{"formula": "a-InGaZnO4 at a low density of 4.75 g/cm³", "case": "In atom (bonded to 5 O at 2.05 to 2.31 Å), defect-free, quenched sample 5", "xc": "LAK on r²SCAN geometries", "remark": "such values missed their lab check, which had only other elements; a learned potential made the glass", "indium-115 quadrupolar coupling C_Q [MHz]": -261}